DFT results

| formula | case | theory | remark | base-10 logarithm of the uptake rate on W(110) relative to Si3N4 at 150 °C | base-10 logarithm of the uptake rate on W(110) relative to Si3N4 at 250 °C | base-10 logarithm of the uptake rate on W(110) relative to Si3N4 at 350 °C |
|---|---|---|---|---|---|---|
| W(110) (bare) against a-Si3N4 terminated by NH2 at 4.3 per nm² and NH at 4.3 per nm² | initial uptake of tetrakis(dimethylamido)molybdenum with no inhibitor, 10 Pa precursor partial pressure | transition-state theory on r2SCAN+rVV10 (no better than guessing on published processes) | this method missed its lab check on sticking probabilities; first steps on ideal surfaces, not a film's selectivity; one patch of a glass that a learned potential made; the reference surface relaxed to a lower form; the slab has a lower form; this approach missed its lab check on selectivity; uptake on W(110) may be too high | 5.5 | 5.7 | 5.9 |